First-principles data

cubic VMnFeAl (space group F-43m); r²SCAN (remark: doubtful); a 5.732 Å; ρ 6.656 g/cm^3; average nearest-neighbor distance 2.482 Å; minimum interatomic distance 2.482 Å